Simulation summary

Q: What does r2SCAN give for amorphous Fe68B23Nb9 (remark: a learned potential made the glass)?
A: The harmonic heat capacity (100 K) is 0.219 J/(g K), the harmonic heat capacity (150 K) is 0.313 J/(g K), the harmonic heat capacity (200 K) is 0.372 J/(g K), the harmonic heat capacity (250 K) is 0.409 J/(g K), the harmonic heat capacity (300 K) is 0.434 J/(g K) and the harmonic heat capacity (400 K) is 0.464 J/(g K).